Computed values

[r2SCAN meta-GGA] amorphous In-Ga-Zn oxide (In:Ga:Zn = 3:2:1), O atom (neighbours Ga at 1.83 Å (which has 4 O), Zn at 2.07 Å (5 O), In at 2.20 Å (6 O), Ga at 2.32 Å (5 O); 2.97 Å from the defect) at interstitial H (charge -1; as H on metal; nearest metals Ga at 1.6 Å, Ga at 2.9 Å, In at 3.0 Å, Zn at 3.5 Å and Ga at 3.5 Å) (remark: such values missed their lab check; a learned potential made the glass; usually not the lowest form at this charge): quadrupole coupling C_Q of ¹⁷O = -2.56 MHz, field-gradient asymmetry η = 0.10
[r2SCAN meta-GGA] amorphous In-Ga oxide (In:Ga = 1:1), O atom (bonded to 2 In and 1 Ga; 3.72 Å from the defect) at interstitial H (charge -1; as a hydroxyl; nearest metals Ga at 2.3 Å, Ga at 2.6 Å, In at 2.6 Å, In at 2.9 Å and Ga at 3.1 Å) (remark: such values missed their lab check; a learned potential made the glass; metals trap two of the electrons, and in HSE06 such forms are almost never as stable as charge +1; includes a lasting rearrangement of the glass): quadrupole coupling C_Q of ¹⁷O = 4.48 MHz, field-gradient asymmetry η = 0.28